Simulation summary

amorphous InGaZnO₄ with a low mass density of 4.75 g cm⁻³, O atom (bonded to 3 Ga; 2.65 Å from the defect) at an O vacancy holding two H (charge 0; as two H on metals; the missing O was bonded to 1 Ga and 2 Zn; nearest metals Ga at 1.8 Å, Zn at 2.0 Å, Zn at 2.8 Å, In at 2.9 Å and Ga at 3.7 Å) by LAK on r2SCAN geometries (remark: such values missed their lab check; a learned potential made the glass) => ¹⁷O quadrupole coupling constant (C_Q) 4.27 MHz